- ullmannite-type PdSbS (space group P213): a learned potential, harmonic, on a structure that the potential relaxed and DFT didn't frequency of the softest zone-centre optic mode with a machine-learning interatomic potential (negative when imaginary) 81 cm⁻¹, ω_max(Γ) (MLIP, no LO-TO splitting) 289 cm⁻¹, lowest cell-doubling zone-boundary phonon frequency (MLIP, imaginary modes shown as negative) 52 cm⁻¹, most negative phonon frequency (MLIP, 0 if no imaginary modes) 0 cm⁻¹, MLIP maximum phonon frequency 297 cm⁻¹, average vibrational frequency calculated with a machine-learned force field 174 cm⁻¹
- KTa3O5F6 (space group P-6): a learned potential, harmonic, on a structure that the potential relaxed and DFT didn't frequency of the softest zone-centre optic mode with a machine-learning interatomic potential (negative when imaginary) -43 cm⁻¹, ω_max(Γ) (MLIP, no LO-TO splitting) 959 cm⁻¹, lowest cell-doubling zone-boundary phonon frequency (MLIP, imaginary modes shown as negative) -43 cm⁻¹, most negative phonon frequency (MLIP, 0 if no imaginary modes) -43 cm⁻¹, MLIP maximum phonon frequency 981 cm⁻¹
- Be3SrP3 (space group Pm-3n, No. 223), element: Sr: a learned potential, harmonic, on a structure that the potential relaxed and DFT didn't frequency of the softest zone-centre optic mode with a machine-learning interatomic potential (negative when imaginary) 64 cm⁻¹, ω_max(Γ) (MLIP, no LO-TO splitting) 644 cm⁻¹, lowest cell-doubling zone-boundary phonon frequency (MLIP, imaginary modes shown as negative) 57 cm⁻¹, most negative phonon frequency (MLIP, 0 if no imaginary modes) -103 cm⁻¹, MLIP maximum phonon frequency 644 cm⁻¹
- BaAg2Sb2 (space group I4/mmm): a learned potential, harmonic, on a structure that the potential relaxed and DFT didn't frequency of the softest zone-centre optic mode with a machine-learning interatomic potential (negative when imaginary) -59 cm⁻¹, ω_max(Γ) (MLIP, no LO-TO splitting) 165 cm⁻¹, lowest cell-doubling zone-boundary phonon frequency (MLIP, imaginary modes shown as negative) -41 cm⁻¹, most negative phonon frequency (MLIP, 0 if no imaginary modes) -59 cm⁻¹, MLIP maximum phonon frequency 165 cm⁻¹
- TcH (space group P63/mmc, No. 194), element: Tc: PET-MAD, harmonic (on a structure that the potential relaxed and DFT didn't) frequency of the softest zone-centre optic mode with a machine-learning interatomic potential (negative when imaginary) 174 cm⁻¹, ω_max(Γ) (MLIP, no LO-TO splitting) 1066 cm⁻¹, lowest cell-doubling zone-boundary phonon frequency (MLIP, imaginary modes shown as negative) 133 cm⁻¹, most negative phonon frequency (MLIP, 0 if no imaginary modes) 0 cm⁻¹, MLIP maximum phonon frequency 1066 cm⁻¹, average vibrational frequency calculated with a machine-learned force field 483 cm⁻¹
- KAsF6 (space group R-3): a learned potential, harmonic, on a structure that the potential relaxed and DFT didn't frequency of the softest zone-centre optic mode with a machine-learning interatomic potential (negative when imaginary) 2 cm⁻¹, ω_max(Γ) (MLIP, no LO-TO splitting) 763 cm⁻¹, lowest cell-doubling zone-boundary phonon frequency (MLIP, imaginary modes shown as negative) -5 cm⁻¹, MLIP maximum phonon frequency 781 cm⁻¹
- h-RuZrAs: a learned potential, harmonic, on a structure that the potential relaxed and DFT didn't frequency of the softest zone-centre optic mode with a machine-learning interatomic potential (negative when imaginary) 49 cm⁻¹, ω_max(Γ) (MLIP, no LO-TO splitting) 271 cm⁻¹, lowest cell-doubling zone-boundary phonon frequency (MLIP, imaginary modes shown as negative) 67 cm⁻¹, most negative phonon frequency (MLIP, 0 if no imaginary modes) 0 cm⁻¹, MLIP maximum phonon frequency 294 cm⁻¹, average vibrational frequency calculated with a machine-learned force field 180 cm⁻¹
- Pb6CdAuBa2 (space group Amm2, No. 38), element: Ba: a learned potential, harmonic, on a structure that the potential relaxed and DFT didn't frequency of the softest zone-centre optic mode with a machine-learning interatomic potential (negative when imaginary) 17 cm⁻¹, ω_max(Γ) (MLIP, no LO-TO splitting) 141 cm⁻¹, lowest cell-doubling zone-boundary phonon frequency (MLIP, imaginary modes shown as negative) 9 cm⁻¹, most negative phonon frequency (MLIP, 0 if no imaginary modes) 0 cm⁻¹, MLIP maximum phonon frequency 141 cm⁻¹, average vibrational frequency calculated with a machine-learned force field 68 cm⁻¹
- ZnPdZr4 (space group Cmmm, No. 65): a learned potential, harmonic, on a structure that the potential relaxed and DFT didn't frequency of the softest zone-centre optic mode with a machine-learning interatomic potential (negative when imaginary) 72 cm⁻¹, ω_max(Γ) (MLIP, no LO-TO splitting) 217 cm⁻¹, lowest cell-doubling zone-boundary phonon frequency (MLIP, imaginary modes shown as negative) -21 cm⁻¹, most negative phonon frequency (MLIP, 0 if no imaginary modes) -21 cm⁻¹, MLIP maximum phonon frequency 232 cm⁻¹
- TiReOsSb (space group P4/nmm), element: Sb: a learned potential, harmonic, on a structure that the potential relaxed and DFT didn't frequency of the softest zone-centre optic mode with a machine-learning interatomic potential (negative when imaginary) 102 cm⁻¹, ω_max(Γ) (MLIP, no LO-TO splitting) 313 cm⁻¹, lowest cell-doubling zone-boundary phonon frequency (MLIP, imaginary modes shown as negative) 73 cm⁻¹, most negative phonon frequency (MLIP, 0 if no imaginary modes) 0 cm⁻¹, MLIP maximum phonon frequency 315 cm⁻¹, average vibrational frequency calculated with a machine-learned force field 176 cm⁻¹
- HgInGa3 (space group I4mm): a learned potential, harmonic, on a structure that the potential relaxed and DFT didn't frequency of the softest zone-centre optic mode with a machine-learning interatomic potential (negative when imaginary) -4 cm⁻¹, ω_max(Γ) (MLIP, no LO-TO splitting) 194 cm⁻¹, lowest cell-doubling zone-boundary phonon frequency (MLIP, imaginary modes shown as negative) -9 cm⁻¹, most negative phonon frequency (MLIP, 0 if no imaginary modes) -13 cm⁻¹, MLIP maximum phonon frequency 217 cm⁻¹
- Bi4TlF (space group P-3m1, No. 164): a learned potential, harmonic, on a structure that the potential relaxed and DFT didn't frequency of the softest zone-centre optic mode with a machine-learning interatomic potential (negative when imaginary) 14 cm⁻¹, ω_max(Γ) (MLIP, no LO-TO splitting) 252 cm⁻¹, lowest cell-doubling zone-boundary phonon frequency (MLIP, imaginary modes shown as negative) 7 cm⁻¹, most negative phonon frequency (MLIP, 0 if no imaginary modes) -21 cm⁻¹, MLIP maximum phonon frequency 279 cm⁻¹
- Y2ScMg4Ir3 (space group P4/mbm), element: Sc: a learned potential, harmonic, on a structure that the potential relaxed and DFT didn't frequency of the softest zone-centre optic mode with a machine-learning interatomic potential (negative when imaginary) -28 cm⁻¹, ω_max(Γ) (MLIP, no LO-TO splitting) 343 cm⁻¹, lowest cell-doubling zone-boundary phonon frequency (MLIP, imaginary modes shown as negative) -82 cm⁻¹, most negative phonon frequency (MLIP, 0 if no imaginary modes) -82 cm⁻¹, MLIP maximum phonon frequency 343 cm⁻¹
- InZn2CuO4 (space group P-3m1, No. 164): a learned potential, harmonic, on a structure that the potential relaxed and DFT didn't frequency of the softest zone-centre optic mode with a machine-learning interatomic potential (negative when imaginary) 58 cm⁻¹, ω_max(Γ) (MLIP, no LO-TO splitting) 681 cm⁻¹, lowest cell-doubling zone-boundary phonon frequency (MLIP, imaginary modes shown as negative) 26 cm⁻¹, most negative phonon frequency (MLIP, 0 if no imaginary modes) 0 cm⁻¹, MLIP maximum phonon frequency 694 cm⁻¹, average vibrational frequency calculated with a machine-learned force field 328 cm⁻¹
- CaMg4Ag2Ge2 (space group P4/mmm), element: Ca: a learned potential, harmonic, on a structure that the potential relaxed and DFT didn't frequency of the softest zone-centre optic mode with a machine-learning interatomic potential (negative when imaginary) 85 cm⁻¹, ω_max(Γ) (MLIP, no LO-TO splitting) 290 cm⁻¹, lowest cell-doubling zone-boundary phonon frequency (MLIP, imaginary modes shown as negative) 35 cm⁻¹, most negative phonon frequency (MLIP, 0 if no imaginary modes) 0 cm⁻¹, MLIP maximum phonon frequency 319 cm⁻¹, average vibrational frequency calculated with a machine-learned force field 159 cm⁻¹
- Sn3Bi2Se6 (space group C2/m, No. 12): a learned potential, harmonic, on a structure that the potential relaxed and DFT didn't frequency of the softest zone-centre optic mode with a machine-learning interatomic potential (negative when imaginary) 18 cm⁻¹, ω_max(Γ) (MLIP, no LO-TO splitting) 153 cm⁻¹, lowest cell-doubling zone-boundary phonon frequency (MLIP, imaginary modes shown as negative) 25 cm⁻¹, most negative phonon frequency (MLIP, 0 if no imaginary modes) 0 cm⁻¹, MLIP maximum phonon frequency 172 cm⁻¹, average vibrational frequency calculated with a machine-learned force field 92 cm⁻¹